Calculated properties

A primary O recoil in SiO₂ (α-quartz structure, PKA coordinated by 2 Si, 180-atom supercell, T = 0 K, recoil direction ~3° from [101̄0] and 28° from the direction to a bonded neighbor, impact parameter 0.8 Å to the Si atom 1.4 Å ahead, single trajectory at a PKA energy of 39.1 eV) was studied in r2SCAN molecular dynamics, where its number of surviving O vacancies equals 1, its number of surviving Si vacancies equals 0.00, its residual misplaced atom count (interstitial, shifted or anti-site) equals 4, its number of replacement atoms (excluding antisites) equals 0.00 and its final PKA displacement equals 3.8 Å. Within a mean-field microkinetic model on optB88-vdW//rev-vdW-DF2 (worse than guessing on published processes), thermal ALD of RhSi on Si-terminated MnP-type RhSi(011) (axes b < a < c) from RhCp(CO)2, then SiH2I2 (doses: 10 Pa for 2 s then 100 Pa for 10 s, with 5 s purges) (remark: this model missed its lab check; the model has no sink for the precursor's carbon, so any that stays limits growth; some by-products' volatility is assumed; near this end, the deposit may be partly another silicide or the metal) is found to have a minimum ALD-window substrate temperature (50–400 °C scanned) of 400 °C. Within RPBE, H solute atom at the [11̄0]-axis Σ11 symmetric tilt CSL boundary on the (113) plane of fcc Au (one impurity atom per 0.71 nm²) (remark: the same calculation in r2SCAN missed its lab check) is found to have a ΔE_seg for the lowest-energy segregation site, bulk Au interstitial reference (negative = attractive) of -0.21 eV. The band of the antisymmetric N-C stretch of CH3 bonded to N (3 modes per cell) at the reacting site after the step Ge-H* + Hf(NMe2)4 → Ge-Hf(NMe2)3* + HNMe2 on Ge(111) with a full monolayer of H in on-top sites (1.2 nm² supercell) was studied in GGA-PBEsol (remark: the product may have lower forms), where its mean bond distance of the stretching bonds equals 1.445 Å. Within LC-ωPBE-D3(BJ)/SMD//B3LYP-D4, the aqueous cleavage of the Si-Ge bond of Si(GeH3)(SiH3)(OH)-GeH3 (a cluster model of SiGe) by HF (3 further explicit waters, etchant at 1 mol/L, an alternative to the lowest path found, associative path) (remark: this method missed its lab check; rough, as a constrained structure stands in for a saddle; ωB97M-V's barriers for Ge and SiGe are far above those from measured etch rates) is found to have a ΔG‡ at 25 °C (maximum rise in G from the reactants or any prior minimum) of 93.3 kJ/mol. Within DLPNO-CCSD(T)/CBS//B3LYP-D4 plus ωB97M-V/SMD solvation, Si-Si bond oxidation by H₂O₂ in water (silicon cluster model Si(OH)₃-SiH₂F) (3 additional explicit water molecules, 1 M etchant, stepwise oxidation) (remark: this method missed its lab check; the change with temperature is unreliable) is found to have a log10 of the pseudo-first-order Eyring rate constant per bond in s⁻¹ at 80 °C and 1 mol/L etchant of 0.3. Within RPBE on r2SCAN geometries, one impact of a neutral 25 eV Ne atom on initially bare Si(100), with buckled dimers (p(2×2)), after adding 13.5 F per nm² (incident along the normal, on a line that passes 0.72 Å from F 1.0 Å above the top and 1.81 Å from Si 0.2 Å below the top, slab at 0 K) (remark: not checked against measurements; one trajectory, not a mean; too near zero to tell its sign) is found to have a net energy change of the relaxed slab plus any departed species at rest, relative to the pristine slab and the free projectile of -0.22 eV. The complex formed by a titanium substitutional on silicon and a magnesium substitutional on silicon in beta-Si₃N₄ (total spin moment of 0 μB in the 0 charge state and 1 μB in the -1 charge state, with a metastable structure in the -1 charge state) was studied in HSE06 hybrid DFT (remark: one vibration describes it poorly; such barriers missed their lab check, and real ones can be far lower), where its classical thermal barrier for hole capture from the 1D configuration-coordinate model, starting charge state -1 equals 0.21 eV. Within r2SCAN meta-GGA, a cobalt substitutional on niobium in B-Nb₂O₅ in C2/c is found to have a Bader charge of the Co atom in charge state +6 of 1.78 e, a Bader charge of the Co atom in charge state +1 of 1.78 e, a Bader charge of the Co atom in charge state 0 of 1.78 e and a Bader charge of the Co atom in charge state -3 of 1.49 e. Within RPBE-D3//r2SCAN+rVV10, trisilylamine adsorbed on hydroxylated bixbyite In2O3(111), with 3.4 bridging OH per nm² (intact molecule, surface coverage 0.56 nm^-2) (remark: not checked against measurements; at best metastable, as a reacted form is lower in r2SCAN+rVV10; a bond of the surface opens) is found to have an Ead (negative values indicate attraction to the surface) of -0.62 eV. Within DD-PBE0 on HSE06 geometries, the complex formed by a fluorine substitutional on oxygen and a fluorine substitutional on oxygen in polar orthorhombic HfO₂ in Pca2₁ (charge +1, spin 1/2, on the O site with 3 Hf at a mean 2.10 Å and the O site with 3 Hf at a mean 2.10 Å, about C1 symmetry, nucleus: F with 3 Hf at 2.17 to 2.34 Å, part of the defect, 2.17 Å from the atom with the most spin) (remark: this charge is never the stable one; the electron may be partly the host's own) is found to have an a_iso(¹⁹F) of 12.3 MHz, an axial component b of the fluorine-19 hyperfine interaction (A∥ = a_iso + 2b) of 4.74 MHz and a Voronoi atomic spin population ρ of 0.008 electrons. dissociation of CO from adsorbed Rh(acac)(CO)₂, leaving Rh(acac)(CO)* and CO*, on Rh(211) with 7.9 O per nm² precovered (1.78 nm² cell, acac: acetylacetonate) was studied in rev-vdW-DF2 (remark: this method missed its lab check on clean surfaces' barriers; it binds differently on the clean surface), where its transition-state destabilisation relative to the clean surface, both energies referenced to the gas (positive = less stable) equals 3.31 eV. Within DD-r2SCAN, the complex formed by the oxygen vacancy and a sulfur substitutional on oxygen in monoclinic Ga₂O₃ (3-fold Ga-coordinated O site (mean distance 1.91 Å) and 4-fold Ga-coordinated O site (mean distance 2.01 Å), total magnetic moment 1 μB for q = +3 and 0 μB for q = +2) (remark: one charge is never the lowest (negative U); the same atoms are lower as another defect; the pair isn't bound at some charges; the host also self-traps holes; such values missed their lab check) is found to have an optical ionization energy (vertical) for hole detrapping from charge +3 of 2.54 eV. A vanadium substitutional on aluminum in alpha-Al₂O₃ in R3̄c (M_tot = 2 μ_B at q = 0, M_tot = 3 μ_B at q = -1) was studied in HSE06 hybrid DFT (remark: such energies were too low in their lab check), where its vertical emission energy for radiative capture of an electron by the defect in charge state 0 equals 1.87 eV, its vertical photoionisation energy for electron release from charge state -1 equals 4.19 eV, its vertical emission energy for radiative capture of a hole by the defect in charge state -1 equals 3.93 eV and its optical ionization energy (vertical) for hole detrapping from charge 0 equals 6.25 eV. Sc diffusion along the (101̄2)[12̄10] symmetric tilt grain boundary in hcp Ru was studied in r2SCAN meta-GGA (remark: this method missed its lab check), where its sum of migration energy along [12̄10] and any defect formation energy equals 3.64 eV, its sum of migration energy along [101̄1̄] and any defect formation energy equals 4.46 eV, its activation energy in the easiest direction minus the bulk value equals -1.17 eV and its activation energy in the easiest direction minus the bulk value, plus the segregation energy equals -2.02 eV. MoCl4 adsorbed on Si-terminated Mo3Si(110) precovered with 5.9 I per nm² (1.35 nm² cell) was studied in optB88-vdW//rev-vdW-DF2 (remark: the same calculation in rev-vdW-DF2 missed its lab check on clean surfaces; it may split as it lands; it binds differently on the clean surface), where its ΔΔE_ads vs. clean surface (positive = weaker binding) equals 2.70 eV. Within HSE06 on r2SCAN geometries, a Ga atom (bonded to 4 O; 3.89 Å from the defect) at an O vacancy holding two H (charge +2; as one H on metal and a hydroxyl; the missing O was bonded to 3 In and 1 Ga; nearest metals In at 2.0 Å, In at 2.2 Å, Ga at 2.4 Å, In at 2.8 Å and In at 3.8 Å) in amorphous indium-gallium oxide (1:1 In:Ga) (remark: such values missed their lab check; a learned potential made the glass) is found to have a ⁷¹Ga quadrupole coupling constant (C_Q) of -28.8 MHz. Within r2SCAN+rVV10, the reaction Ni(CO)4 → Ni(CO)3* + CO* (dissociative adsorption) on bare Ta(110) facet (surface cell area 1.23 nm²) (remark: this method missed its lab check on barriers) is found to have an activation energy from the adsorbed state of 0.60 eV, an energy of the transition state above the separated reactants of -6.94 eV and an activation energy of the reverse reaction of 0.13 eV. S diffusion from a deeper to a shallower site at Al/Rh-terminated RhAl(110) (1.3 S atoms/nm², from the most stable site 2.15–4.3 Å below the surface to the most stable surface site) was studied in rev-vdW-DF2 (remark: not checked against measurements; metastable, as a structure with a displaced host atom lies lower; the saddle leads to a state with a displaced host atom), where its overall classical barrier height (ZPE excluded) equals 0.10 eV, its ΔZPE‡ equals -0.03 eV and its attempt frequency at 300 °C equals 7.8e+12 s⁻¹. Ga–O bond cleavage in GaCl₂(H₂O)-OGa(OH)₂(H₂O) (a cluster model of Ga₂O₃) by H₃PO₄ in aqueous solution (1 M etchant, 3 more waters treated explicitly, bond from the metal to the incoming group forms first) was studied in ωB97M-V/SMD//B3LYP-D4 (remark: this method missed its lab check; a structure keeps a stray imaginary mode; the metal has fewer neighbors than in many solids, so may react far more easily than its film; the metal may hold too few waters; ωB97M-V's barriers on metals are below measured ones; forms with a further bridge, which can be much lower, were left out), where its in vacuo electronic energy contribution to the free energy of activation at 25 °C equals 47.1 kJ/mol, its solvation part of ΔG_act (continuum model, T = 25 °C) equals -13.5 kJ/mol, its contribution of the zero-point energy change to the free energy of activation at 25 °C equals -1.8 kJ/mol, its thermal enthalpy contribution to the Gibbs free energy of activation at 25 °C equals -2.3 kJ/mol and its -TΔS term in the Gibbs free energy barrier at 25 °C equals 5.3 kJ/mol. Within PBE0-D3(BJ)/SMD//B3LYP-D4, Si-Si bond cleavage in Si(SiH₃)F₂-SiH₃ (a cluster model of silicon) by HF₂⁻ in aqueous solution (1 further explicit water, etchant at 1 mol/L, associative path) (remark: this method missed its lab check; no saddle was found, so a constrained structure stands in for it; in ωB97M-V/SMD it lies below a neighboring minimum, so is no barrier from that side; with so few waters the separated reactants lie too high, so the etchant seems too reactive) is found to have a ΔG‡(TS1) vs. separated reactants (Si–F formation + H transfer, 25 °C) of 31.5 kJ/mol. the gas-phase ion-pair formation e⁻ + NiCl2(tmeda) → NiCl2⁻ + tmeda⁺ + e⁻ (tmeda: tetramethylethylenediamine) was studied in ωB97M-V//ωB97X-D3(BJ) (remark: not checked against measurements; far from the other functionals), where its thermodynamic energy threshold E_thr at 0 K equals 6.63 eV. Within DD-PBE0 on HSE06 geometries, the complex formed by a fluorine substitutional on oxygen and a carbon substitutional on oxygen in ordered Hf₀.₅Zr₀.₅O₂ in Pc (polar orthorhombic phase, Hf and Zr in alternate (001) planes, charge -2, spin 1/2, on the O site with 1 Hf and 2 Zr at a mean 2.11 Å and the O site with 2 Hf and 2 Zr at a mean 2.19 Å, about C1 symmetry, nucleus: Zr with 7 O at 2.08 to 2.22 Å, 3.31 Å from the atom with the most spin) is found to have a Voronoi atomic spin population ρ of 0.124 electrons. Within harmonic transition-state theory on optB88-vdW//rev-vdW-DF2, Si₃H₈* → SiH₃SiH₂SiH₂* + H* on the Ni-terminated δ-Ni₂Si(100) surface (b < a < c setting) with 13.4 Si/nm² preadsorbed (1.05 nm² surface supercell) (remark: the same calculation in rev-vdW-DF2 missed its lab check on clean surfaces' barriers; the surface itself rearranges) is found to have a 200 °C forward rate constant, log10(k/s⁻¹) of 4.7, a 300 °C forward rate constant, log10(k/s⁻¹) of 5.9, a 400 °C forward rate constant, log10(k/s⁻¹) of 6.8, a common logarithm of the rate constant of the back reaction in s⁻¹ per site, at 300 °C and unit coverages of -3.9 and a log10 γ at 300 °C, γ = reaction probability per gas-surface collision of -4.6. the aqueous cleavage of the Si-Ge bond of Si(GeH3)(OH)2-GeH3 (a cluster model of SiGe) by F⁻ (no further explicit waters, etchant at 1 mol/L, associative path) was studied in LC-ωPBE-D3(BJ)/SMD//B3LYP-D4 (remark: this method missed its lab check; in ωB97M-V/SMD it lies below a neighboring minimum, so is no barrier from that side; with so few waters the separated reactants lie too high, so the etchant seems too reactive), where its G(TS2) − G(separated reactants) for the Si–Ge bond-breaking step at 25 °C equals -34.1 kJ/mol. the second intermediate in the aqueous cleavage of the Si-C bond of SiF3-C6H5 (a cluster model of a low-k film, as made or after a plasma) by HF2⁻ (3 further explicit waters, etchant at 1 mol/L, associative path; at this point: adduct) was studied in B3LYP-D4/C-PCM, where its r(Si–C_leaving) equals 1.933 Å. The fluorine–vacancy pair moving on the oxygen sublattice in rhombohedral perovskite LaAlO₃ (path: the lowest for long-range travel, charge +3) was studied in r2SCAN meta-GGA (remark: rough, as the host's stress is far from linear; the pair may not be bound; a rival form or path lies close; an unconfirmed saddle; not checked against measurements), where its migration barrier at a hydrostatic volumetric strain of -1.5% equals 0.810 eV, its migration barrier at a hydrostatic volumetric strain of +1.5% equals 0.626 eV, its migration energy at +2% biaxial strain in the (001) plane equals 0.547 eV, its lowest migration barrier over all orientations with uniaxial stress along [100] giving -1% strain equals 0.715 eV and its lowest migration barrier over all orientations with uniaxial stress along [100] giving +1% strain equals 0.691 eV. gaseous MgCl(SMe) (name: chloro(methanethiolato)magnesium) was studied in binary-encounter-Bethe (BEB) theory on G0W0 levels//ωB97X-D3(BJ) (remark: not checked against measurements), where its 70 eV total electron ionisation (EI) cross-section equals 13.6 Å², its 100 eV total electron ionisation (EI) cross-section equals 12.7 Å², its 200 eV total electron ionisation (EI) cross-section equals 9.44 Å², its 500 eV total electron ionisation (EI) cross-section equals 5.28 Å² and its 1000 eV total electron ionisation (EI) cross-section equals 3.13 Å². Hf on In's site in InAl3P4 in P-43m (an ordered alloy) was studied in r2SCAN meta-GGA, where its nearest-neighbour Hf–P distance, charge state +1 equals 2.51 Å, its off-center displacement of Hf (charge state +1) equals 0.01 Å, its nearest-neighbour Hf–P distance, charge state 0 equals 2.51 Å and its off-center displacement of Hf (charge state 0) equals 0.01 Å. Within PBE0-D3(BJ) on r2SCAN+rVV10 geometries, the reaction Ge-Se + H2S → Ge-SH + H-Se of one molecule with one Ge-Se bond in amorphous-phase GeSe₂ (at one 2.39 Å bond picked as typical, with the attacked Ge bonded to 4 Se, and the leaving Se to 1 Se and 1 Ge at an angle of 102° to the bond) (remark: a learned potential made the glass; the highest of 3 saddles) is found to have a computed gamma-point energy gap of the simulation cell at the TS geometry of 2.25 eV. Within binary-encounter-Bethe (BEB) theory on G0W0 levels//ωB97X-D3(BJ), gaseous Y(NH2)(NMe2)2 (name: amidobis(dimethylamido)yttrium) (remark: not checked against measurements) is found to have a 50 eV total electron ionisation (EI) cross-section of 25.0 Å², a 70 eV total electron ionisation (EI) cross-section of 26.2 Å², a 100 eV total electron ionisation (EI) cross-section of 25.3 Å², a 200 eV total electron ionisation (EI) cross-section of 19.9 Å², a 500 eV total electron ionisation (EI) cross-section of 11.6 Å² and a 1000 eV total electron ionisation (EI) cross-section of 7.02 Å². Within r2SCAN+rVV10, a C atom (bonded to 3 H and N; C-N 1.46 Å; one of 7 alike) of intact adsorbed Ti(NMe2)4 on clean (1̄11) face of ZrO₂ in the monoclinic phase (adsorbed at an areal density of 0.75/nm²) is found to have a d_min(C–H) of 1.09 Å, a longest C–H bond length of 1.10 Å and a height z (z = 0 at the top heavy atom of the adsorbate-free surface) of 2.1 Å.